Computed values

Q: What does DFT-r2SCAN give for the (1 0 0) facet of olivine-type Mg₂SiS₄ [Pnma] (top layer Mg, then 2 S, from the bulk band edges)?
A: The electron affinity is 3.71 eV.

Q: What does DFT-r2SCAN give for the (1 0 0) facet of Cu₂Sc₂O₅ [Pna2₁] (top layer O, then Cu, Sc and O, from the bulk band edges)?
A: The electron affinity is 4.44 eV.

Task: estimate the DFT-r2SCAN result for the (1 0 1) facet of chalcopyrite CuAlS₂ (top layer S, then Al, S and Al, from the bulk band edges).
Answer: electron affinity 3.40 eV

Q: What does DFT-HSE06 give for the (1 1 0) facet of Ca₂BiFeO₆ [C2/m] (top layer half a plane of Bi, then O, from the bulk band edges)?
A: The electron affinity is 2.82 eV.

Experiment gives V2O5 (Pmmn) an electron affinity of 6.46 eV.
Q: What does r2SCAN+rVV10 give for the (001) surface of V2O5 [Pnma] (ending in half a plane of O over O, O, V, 2 O, V, V, 2 O, V, O, O, 2 O and O, from the bulk band edges)?
A: The electron affinity is 6.75 eV.

Q: What does r2SCAN+U give for the (0 0 1) facet of orthorhombic CrVO₄ [Cmcm] (top layer half a plane of Cr, then O, from the bulk band edges)?
A: The electron affinity is 4.09 eV.

Task: estimate the DFT-HSE06 result for the (1 0 0) facet of Zn₈TeSe₇ [F4̄3m] (top layer half a plane of Zn, then 4 Se, from the bulk band edges).
Answer: electron affinity 3.65 eV

Q: What does DFT-r2SCAN give for the (1 0 0) facet of VIrGe [F4̄3m] (top layer Ir, then VGe, from the bulk band edges)?
A: The electron affinity is 4.40 eV.